DFT results

At the DD-r²SCAN level, the (F_O–Ta_Hf) defect complex in HfZrO4 in Pc (ordered alloy, lowest-energy configuration for each charge state) (remark: the pair may not be bound; the supercell may bias an open shell's anisotropy; not checked against measurements) shows a lowest principal value of the elastic dipole tensor for q = +1, EF = E_VBM (positive = expansive) of -5.8 eV, an intermediate principal value of the force dipole tensor (elastic dipole, positive for dilation of the crystal) in the +1 charge state, EF at the valence band top of 0.2 eV and a maximum principal elastic dipole, charge +1, EF − E_VBM = 0 (positive for expansion) of 1.1 eV.
At the DD-r²SCAN level, Zn on Al's site next to Zr on Al's site in alpha-Al2O3 in R-3c (in its lowest form at each charge) (remark: not checked against measurements) shows an algebraically smallest eigenvalue of Pij, the elastic dipole tensor, in the 0 charge state (positive if the crystal expands) of 22.7 eV, a median of the three elastic dipole tensor eigenvalues for the defect with charge 0 (positive when the crystal tends to expand) of 30.0 eV and an elastic dipole tensor, max. principal value (q = 0, > 0 for expansion) of 30.0 eV.
According to r²SCAN, Al on Zr's site next to Si on Zr's site in monoclinic ZrO2 in P21/c (in its lowest form at each charge) (remark: not checked against measurements) has a lowest principal value of the elastic dipole tensor for q = -1, EF = E_VBM (positive = expansive) of -20.1 eV, an intermediate principal value of the force dipole tensor (elastic dipole, positive for dilation of the crystal) in the -1 charge state, EF at the valence band top of -6.6 eV and a maximum principal elastic dipole, charge -1, EF − E_VBM = 0 (positive for expansion) of 4.9 eV.
At the HSEsol level, Ge on Al's site next to Mg on Al's site in wurtzite AlN in P63mc (in its lowest form at each charge) (remark: not checked against measurements) shows a lowest principal value of the elastic dipole tensor for q = +1, EF = E_VBM (positive = expansive) of 5.5 eV, an intermediate principal value of the force dipole tensor (elastic dipole, positive for dilation of the crystal) in the +1 charge state, EF at the valence band top of 5.8 eV and a maximum principal elastic dipole, charge +1, EF − E_VBM = 0 (positive for expansion) of 10.4 eV.
At the r²SCAN level, Be on Mg's site next to a vacancy of Mg in MgO in Fm-3m (in the lowest form on its migration path) (remark: a rival form or path lies close; not checked against measurements) shows a lowest principal value of the elastic dipole tensor for q = -2, EF = E_VBM (positive = expansive) of -0.9 eV, an intermediate principal value of the force dipole tensor (elastic dipole, positive for dilation of the crystal) in the -2 charge state, EF at the valence band top of 0.5 eV and a maximum principal elastic dipole, charge -2, EF − E_VBM = 0 (positive for expansion) of 5.7 eV.